Computed values

We ran CCSD(T)//ωB97X-D3(BJ) on the gas-phase dissociation Si(NMe2)(OMe) → Si(OMe) + NMe2 (remark: not checked against measurements) and found that its 0 K bond dissociation energy is 4.01 eV. When the reaction Cl* + H* → HCl(g) (recombinative desorption) at neighbouring atoms of two dimers in one row (Si-Cl and Si-H) on otherwise H-covered Si (001)-2×1 surface with −3.0% in-plane lattice strain (2.22 nm² slab cell) is calculated with rev-vdW-DF2//r²SCAN+rVV10 (remark: r2SCAN+rVV10 missed its lab check on barriers; a state with two lone dangling bonds may have a lower, spin-polarized form; the saddle may be that of another motion), the forward reaction barrier, Ea,fwd is 2.79 eV, the reverse activation energy from the adsorbed products is 0.01 eV and the overall energy barrier including desorption (largest rise from any state to a later one) is 3.14 eV. We ran r²SCAN on a Ga vacancy near the interface of Al2O3 on GaN(0001) (0.8 Å into the GaN from interface 1, the Ga face, (0001), of GaN against Al2O3, at a site bonded to 3 N + 1 O, Fermi level at the VBM of GaN, against α-Ga) (remark: one site in one model; not checked against measurements) and found that its defect formation energy E_f for q = -1 is 7.79 eV. When an O atom (bonded to 1 In, 1 Ga and 1 Zn; 3.39 Å from the defect) at interstitial H (charge -1; as H on metal; nearest metals Zn at 1.6 Å, Zn at 1.7 Å, In at 2.9 Å, In at 3.1 Å and Zn at 3.3 Å) in In-Ga-Zn oxide (amorphous, 2:1:3 metal atomic ratio) is calculated with LAK on r²SCAN geometries (remark: such values missed their lab check; a learned potential made the glass; usually not the lowest form at this charge), the C_Q(¹⁷O) is 3.59 MHz. When the point defect As_Al in α-alumina (charge -1, spin 1/2, about C3 symmetry, nucleus: Al with 6 O at 1.85 to 1.99 Å, 4.63 Å from the atom with the most spin, mean of 3 alike) is calculated with HSE (remark: the isotropic part lacks core polarization), the a_iso(²⁷Al) is 2.98 MHz and the ²⁷Al anisotropic hyperfine constant b (A∥ = a + 2b) is 0.40 MHz. We ran transition-state theory on ωB97M(2)//PBE0-D3(BJ) on the gas-phase reaction TiH(OMe)3 → Ti(OMe)2 + MeOH (remark: not checked against measurements; the saddle lies below the separated products; the program warned about an electronic state; the products need a change of spin) and found that its log10[k∞(200 °C)/s⁻¹] is -12.4, its log10[k∞(300 °C)/s⁻¹] is -7.8 and its log10[k∞(400 °C)/s⁻¹] is -4.5. We ran r²SCAN ΔSCF on r²SCAN+rVV10 geometries on an N atom (bonded to 2 C and Zr, and to Rh of the surface; one of 3 alike) of intact adsorbed ZrCp(NMe2)3 on bare (111)-oriented rhodium surface (adsorbed at a surface density of 1.01 × 10¹⁴ per cm²) (remark: not checked against measurements) and found that its N 1s binding energy shift relative to N bonded to 2 C and Zr in gas-phase CpZr(NMe2)3, with the work function of the adsorbate-free surface added is 0.95 eV, its initial-state part of the N 1s shift (relative to N bonded to 2 C and Zr in gaseous ZrCp(NMe2)3, after adding the adsorbate-free surface's work function) is 3.23 eV and its final-state (screening) part of the N 1s shift (relative to N bonded to 2 C and Zr in gaseous ZrCp(NMe2)3, after adding the adsorbate-free surface's work function) is -2.28 eV. We ran B2GP-PLYP-D3(BJ)//ωB97X-D3(BJ) on the gas-phase dissociation Zr(NMe2)2(OH) → Zr(NMe2)(OH) + NMe2 (remark: not checked against measurements; a ground state's spin is unsure) and found that its 0 K bond dissociation energy is 4.10 eV.